Simulation summary

compound	space group	case	functional	remark	result
Ca4NiO6	R-3c	-	r2SCAN meta-GGA	-	nearest neighbours (Ni–O) 1.91 Å; nearest neighbours (Ca–O) 2.28 Å
CsPrS2	R-3m	H in an interstitial position	r2SCAN+rVV10 with HSE06 band edges	4f levels left out	transition level above valence band (+1/-1) 2.08 eV; transition level below conduction band (+1/-1) 0.92 eV
BaSr2MgSi2O8	P-3m1	(11-20) surface, ending in 2 O over BaSr2MgSi2O4	r2SCAN meta-GGA	-	surface energy 1.07 J/m2
Ce2O2Te (cerium oxytelluride)	I4/mmm	(101) face, terminated by a half-occupied layer of Te over O, from the bulk band edges	r2SCAN meta-GGA	-	electron affinity 3.44 eV
wadsleyite (magnesium orthosilicate)	-	Mg vacancy defect, site at 0 0 0, multiplicity 4, Wyckoff letter a	r2SCAN with HSE06 band edges	further charges may be stable	zero phonon line (electron capture at charge -1) 4.44 eV; relaxation energy (electron capture at charge -1) 1.31 eV; mean phonon energy (electron capture at charge -1) 85 meV; lower bound on the Huang Rhys factor (electron capture at charge -1) 15.5; classical barrier to nonradiative capture (electron capture at charge -1) 1.88 eV; emission peak if radiative (electron capture at charge -1) 3.13 eV
InSiTe3	P-31m	N substitutional on Te, growth conditions most conducive to defect formation	r2SCAN+rVV10 with HSE06 band edges	-	formation energy with Fermi level in mid gap 3.64 eV
C18H15CrNO3	P-1	C vacancy defect, 2i Wyckoff site with reduced coordinates (0.01, 0.17, 0.91)	DD-RSH-CAM	-	transition level above valence band (0/-1) 4.63 eV; transition level below conduction band (0/-1) 1.13 eV; transition level above valence band (-1/-2) 4.74 eV; transition level below conduction band (-1/-2) 1.02 eV
TlEuMo2O8 (100)	P4/nnc	terminated by 2 O over 2 O and TlEuMo2, from the bulk band edges	HSE06 hybrid DFT	-	electron affinity 5.41 eV